WRh₅ (space group #38) was studied in DFT-r2SCAN, where its calculated band gap with SOC equals 0.00 eV. Th₄P₃S (space group #166) was studied in DFT-r2SCAN, where its wavelength of the dip in reflectivity equals 500 nm and its reflectance at the dip minimum equals 16 %.